SnTaNbO6 (Cm) | r2SCAN | highest frozen-ion linear electro-optic coefficient: 0.87 pm/V
KAg2AsO4 (I-42m) | r2SCAN | highest frozen-ion linear electro-optic coefficient: 2.18 pm/V
RbTl(SO4)2 (R32) | r2SCAN | highest frozen-ion linear electro-optic coefficient: 1.25 pm/V
La3AsO6 (Cmc2_1) | r2SCAN | highest frozen-ion linear electro-optic coefficient: 1.90 pm/V
K5Nb(CN)8 (I-4) | r2SCAN | highest frozen-ion linear electro-optic coefficient: 0.35 pm/V
SrGeO4H2 (I-42d) | r2SCAN | highest frozen-ion linear electro-optic coefficient: 0.31 pm/V
SrY4Si3O13 (P6_3) | r2SCAN | highest frozen-ion linear electro-optic coefficient: 0.04 pm/V
strontium ye'elimite (Sr4Al6O12(SO4)) (I-43m) | r2SCAN | highest frozen-ion linear electro-optic coefficient: 0.17 pm/V | index of refraction (n): 1.565
SrYSi4N7 (P6_3mc) | r2SCAN | highest frozen-ion linear electro-optic coefficient: 1.10 pm/V
InGaHfF6 (C2) | r2SCAN | highest frozen-ion linear electro-optic coefficient: 0.47 pm/V
BaTa6O16 (Amm2) | r2SCAN | highest frozen-ion linear electro-optic coefficient: 0.37 pm/V
RbNaMgP2O7 (Cmc21) | r2SCAN | highest frozen-ion linear electro-optic coefficient: 0.48 pm/V
CsGaHP3O10 (C2) | r2SCAN | highest frozen-ion linear electro-optic coefficient: 0.39 pm/V
Sr4Al6WO16 (I-43m) | r2SCAN | highest frozen-ion linear electro-optic coefficient: 0.15 pm/V | index of refraction (n): 1.614
ordered BaZr0.125Ti0.875O3 (I4mm) | r2SCAN | highest frozen-ion linear electro-optic coefficient: 1.77 pm/V
orthorhombic potassium niobate | r2SCAN | highest frozen-ion linear electro-optic coefficient: 3.80 pm/V